DFT results

* VSe4 [P4/mcc], on the lattice of NbSe4: SG4 DOS near E_F (about ±0.2 eV) 0.335 states/eV per atom
* TaMo2W [#123], on the lattice of WMo2Cr: r2SCAN meta-GGA DOS near E_F (about ±0.2 eV) 0.409 states/eV per atom, average electron speed at the Fermi level 8.233 10⁵ m/s
* Cd2AuZr [#123]: r2SCAN meta-GGA DOS near E_F (about ±0.2 eV) 0.761 states/eV per atom, average electron speed at the Fermi level 4.713 10⁵ m/s
* VTiC [#65]: DFT (PBEsol) DOS near E_F (about ±0.2 eV) 0.561 states/eV per atom, direction-averaged ω_p 3.656 eV, mean ρ_0 × λ over crystal directions 12.67 10⁻¹⁶ Ω m²
* La3ZnO [#221]: DFT (PBEsol) (remark: doubtful) DOS near E_F (about ±0.2 eV) 0.638 states/eV per atom
* Ga3AlBi3N [Pmm2]: HSEsol DOS near E_F (about ±0.2 eV) 0.236 states/eV per atom
* BaNiSn3 [I4mm], +2% biaxial strain in the (001) plane: r2SCAN+SOC DOS near E_F (about ±0.2 eV) 0.396 states/eV per atom, ΔE vs. the undeformed cell 7.467 meV atom⁻¹, average in-plane stress (σ_xx + σ_yy)/2 (tensile > 0) 2.124 GPa
* AlRu4Ta3 [#65]: SOGGA DOS near E_F (about ±0.2 eV) 0.764 states/eV per atom
* Cr3TiW2 [#38]: HSEsol DOS near E_F (about ±0.2 eV) 0.394 states/eV per atom
* Ta2WMoP4 [P-6m2]: WC DOS near E_F (about ±0.2 eV) 0.450 states/eV per atom
* PtPdCr6N2 [#225], +6.75% shear strain between [001] and [110]: HSE12s DOS near E_F (about ±0.2 eV) 0.333 states/eV per atom, spin polarization near E_F 20.98 %, largest atomic spin magnetic moment 3.011 μ_B
* GaPt2Ti [#194]: optB88-vdW DOS near E_F (about ±0.2 eV) 0.570 states/eV per atom
* W2B [#140], +4.5% uniaxial strain along [100]: r2SCAN+SOC DOS near E_F (about ±0.2 eV) 0.501 states/eV per atom, ΔE vs. the undeformed cell 30.73 meV atom⁻¹, uniaxial stress (+ tensile, − compressive) 17.38 GPa
* LiZrCu4 [F-43m]: DFT (PBEsol) DOS near E_F (about ±0.2 eV) 0.595 states/eV per atom, polycrystalline shear modulus in the Voigt-Reuss-Hill approximation 55.67 GPa, Young's modulus (Voigt–Reuss–Hill average) 145.4 GPa, single-crystal elastic constant C11 182.0 GPa, single-crystal elastic constant C12 96.40 GPa, single-crystal elastic constant C44 66.37 GPa
* Ga2NiPtCa [#119]: MS-PBEl DOS near E_F (about ±0.2 eV) 0.476 states/eV per atom
* V5TaC3 [#146]: rSCAN DOS near E_F (about ±0.2 eV) 0.365 states/eV per atom
* Sc4AsSe3 [Cmmm], +3% biaxial strain in the (001) plane: DFT-LDA DOS near E_F (about ±0.2 eV) 0.464 states/eV per atom, ΔE vs. the undeformed cell 17.39 meV atom⁻¹, average in-plane stress (σ_xx + σ_yy)/2 (tensile > 0) 4.726 GPa
* MoV2TaP4 [#25]: r2SCAN meta-GGA DOS near E_F (about ±0.2 eV) 0.427 states/eV per atom
* Hf2CuP3 [#115]: r2SCAN meta-GGA DOS near E_F (about ±0.2 eV) 0.294 states/eV per atom
* RuNb2 [#140], on the lattice of Nb2Fe: r2SCAN+SOC DOS near E_F (about ±0.2 eV) 0.942 states/eV per atom
* GaHf2N [#194], +0.5% uniaxial strain along [1-100]: WC DOS near E_F (about ±0.2 eV) 0.302 states/eV per atom
* AuLuF6 [#148], on the lattice of YAuF6: HSE06 hybrid DFT (remark: doubtful) DOS near E_F (about ±0.2 eV) 0.753 states/eV per atom
* SnNiLa2 [#160]: r2SCAN meta-GGA DOS near E_F (about ±0.2 eV) 0.518 states/eV per atom, average electron speed at the Fermi level 3.430 10⁵ m/s
* Ag2RuSc3 [#123], +1% uniaxial strain along [001]: HSE06 hybrid DFT DOS near E_F (about ±0.2 eV) 0.516 states/eV per atom, ΔE vs. the undeformed cell 0.489 meV atom⁻¹, uniaxial stress (+ tensile, − compressive) 1.003 GPa